Simulation summary

We ran r2SCAN + T-matrix and Boltzmann transport on Na on Si's site in 4H-SiC [P63mc] (4H polytype, quasi-cubic (k) Si site, charge -3, no free-carrier scattering, 1e20 defects/cm³) (remark: this method missed its lab check on dopants that give free carriers; the defect's scattering is probably a little low) and found that its mean phonon-defect scattering rate (2 THz) is 0.25 ns⁻¹, its mean phonon-defect scattering rate (3 THz) is 1.3 ns⁻¹, its mean phonon-defect scattering rate (4 THz) is 5.3 ns⁻¹, its mean phonon-defect scattering rate (6 THz) is 230 ns⁻¹, its mean phonon-defect scattering rate (8 THz) is 110 ns⁻¹ and its mean phonon-defect scattering rate (12 THz) is 100 ns⁻¹.